First-principles data

[optB88-vdW//rev-vdW-DF2] reaction TiCpCl3* → TiCpCl2* + Cl* on Al-terminated Al3Ti(110) precovered with 2.9 CH3CH(CH2)CH3 per nm², 1.4 nm² cell (remark: the same calculation in rev-vdW-DF2 missed its lab check on clean surfaces' barriers; the layer rearranges into a higher form than its reference, and a lower one may exist; the search may have missed a lower arrangement of the layer; it binds differently on the clean surface): transition-state destabilization relative to the clean surface, both energies referenced to the gas (positive = less stable) = 0.11 eV
[DD-r²SCAN] monoclinic gallium sesquioxide, O_i-H_i pair, net spin 1 μB at charge +2 and 0 μB at charge +1 (remark: the pair isn't bound at some charges; such values missed their lab check): photon energy of vertical emission on electron capture at charge +2, if radiative = 2.15 eV
[ωB97M-V/SMD//B3LYP-D4 with no outer waters] aqueous conversion of [Zr(C6H12NO3)(OH)(H2O)] (distorted octahedral, singlet, ligand bound by 3 alcohol O and 1 amine N) to [Zr(C6H13NO3)(OH)2] (octahedral, singlet, ligand bound by 2 alcohol O, 1 alcohol OH and 1 amine N, protonated at coordinated alcohol O), balanced by liquid water; ligand, in any protonation state: triethanolamine (remark: not checked against measurements): standard Gibbs free energy change at 25 °C = -8.0 kJ/mol
[r²SCAN+rVV10] p(2×2) asymmetric-dimer phase of clean Si0.5Ge0.5(100), surface Ge atom (bonded to 2 Si and Ge, and to C of the adsorbate; 0.5 Å below the adsorbate-free surface's top heavy atom) beside intact adsorbed hexafluorobutadiene, coverage 0.82 per nm² (remark: one random arrangement of the alloy): bonded Ge–Si distance = 2.40 Å, r(Ge-Ge) = 2.44 Å, length of the Ge-C bond to the adsorbed species = 2.02 Å
[r²SCAN+rVV10] isolated Cd atom on defective free-standing ML GaS (one V_S, upper face), where it lands from above (remark: this method missed its lab check): z − z_mid, with z_mid the mid-plane of the sheet = 4.63 Å
[r2SCAN] aluminium arsenide (space group #216), in uniaxial strain normal to (100), lateral lattice held: ΔV/V0 at 36% tensile strain = 36.0 %, ΔV/V0 at 39% tensile strain = 39.0 %, ΔV/V0 at 42% tensile strain = 42.0 %, ΔV/V0 at 45% tensile strain = 45.0 %
[LAK ΔSCF on r²SCAN geometries] non-crystalline In–Ga–Zn oxide with [In]:[Ga]:[Zn] = 10:1:1, O atom (neighbours In at 2.05 Å (which has 4 O), In at 2.11 Å (5 O), In at 2.23 Å (5 O); 2.37 Å from the defect) at an O vacancy holding one H (charge -1; as H on metal; the missing O was bonded to 4 In; nearest metals In at 1.7 Å, In at 1.9 Å, In at 2.6 Å, In at 2.6 Å and In at 4.0 Å) (remark: not checked against measurements; a learned potential made the glass; it may ionize in a larger cell; metals trap two of the electrons, and in HSE06 such forms are almost never as stable as charge +1; without the cell's charged background, about 0.2 eV higher per unit of positive charge): O 1s core-level binding energy shift relative to the O average in the defect-free film = 0.03 eV
[r²SCAN+rVV10] α-cristobalite SiO2(101) surface with 4.9 single silanol groups per nm², loss peak (mostly the O-H stretch of hydrogen-bonded OH bonded to Si; the higher in wavenumber of 2 such) in the infrared difference spectrum (after less before, reacting groups only, field normal to the surface, 20 cm-1 line width) of the step O-Ru(C5H5)(CO)2* + H2O → O-Ru(OH)(CO)2* + CpH (earlier: RuCpEt(CO)2 binds at O-H and loses Et as C2H6), 1.6 nm² cell (remark: not checked against measurements; the product may have lower forms): lost infrared intensity, normalised to one cell and quoted for a single line of matching height = 5.6 km/mol
[r²SCAN ΔSCF on r²SCAN+rVV10 geometries] hydroxylated cubic bixbyite In2O3(111) (3.4 bridging OH/nm²), Cl atom (in AlCl2; bonded to Al; accepting an H bond from O) of the adsorbed product of the step O-H* + AlCl3 → O-AlCl2* + HCl, coverage 0.56 per nm² (remark: not checked against measurements; the product may have lower forms): ΔBE(Cl 2p3/2) vs. Cl bonded to Al in AlCl3(g) = -2.78 eV, Cl 2p3/2 binding-energy shift excluding final-state relaxation, relative to Cl bound to Al in gaseous AlCl3 = -1.65 eV, core-hole screening part of the Cl 2p3/2 CLS relative to Cl bonded to Al in an isolated AlCl3 molecule = -1.13 eV
[LAK on r²SCAN geometries] non-crystalline In–Ga–Zn oxide with [In]:[Ga]:[Zn] = 2:1:3, In atom (bonded to 6 O; 2.91 Å from the defect) at interstitial H (charge +1; as a hydroxyl; nearest metals Ga at 2.2 Å, Zn at 2.4 Å, Zn at 2.6 Å, Ga at 2.9 Å and In at 2.9 Å) (remark: such values missed their lab check, which had only other elements; a learned potential made the glass): QCC C_Q for In-115 = 152 MHz
[DD-RSH-CAM] Ge4Se3S (space group P-1), H on S's site, an ordered alloy (remark: this method missed its lab check): maximum stable charge state, q_max = 1 e, minimum stable charge state = -1 e
[r2SCAN] a-InGaO (In:Ga = 1:2), O atom (bonded to 1 In and 2 Ga; 2.99 Å from the defect) at interstitial H (charge -1; as a hydroxyl; nearest metals Ga at 2.3 Å, Ga at 2.5 Å, In at 2.5 Å, Ga at 2.9 Å and In at 3.0 Å) (remark: such values missed their lab check; a learned potential made the glass; metals trap two of the electrons, and in HSE06 such forms are almost never as stable as charge +1; includes a lasting rearrangement of the glass): ¹⁷O quadrupole coupling constant (C_Q) = 5.06 MHz, electric field gradient asymmetry parameter = 0.60